PBE+U run on TbMnO₃ (#62) (remark: the highest of several in any direction) finished: zone-centre longitudinal optic mode frequency = 637 1/cm
r2SCAN+D4 run on CuFeS2 (I-42d) (remark: the highest of several in any direction; with PBEsol+U's ε∞) finished: zone-centre longitudinal optic mode frequency = 390 1/cm
BLYP run on scheelite SrWO₄ (#88) (remark: the highest of several in any direction) finished: zone-centre longitudinal optic mode frequency = 855 1/cm
DFT (LDA) run on Bi₂Mo₂O₉ (#14) (remark: the highest of several in any direction) finished: zone-centre longitudinal optic mode frequency = 915 1/cm
PBE+D3 run on calcite-type FeBO3 (R-3c) (remark: D3 may have made this false; the highest of several in any direction) finished: zone-centre longitudinal optic mode frequency = 1256 1/cm
DFT-PBEsol run on ilmenite NiTiO₃ (remark: the highest of several in any direction) finished: zone-centre longitudinal optic mode frequency = 677 1/cm
DFT (LDA) run on Mg3Al2Si3O12 (Ia-3d) (remark: the highest of several) finished: zone-centre longitudinal optic mode frequency = 1052 1/cm
revPBE run on Sc₃CrO₆ (#148) (remark: the highest of several in any direction) finished: zone-centre longitudinal optic mode frequency = 681 1/cm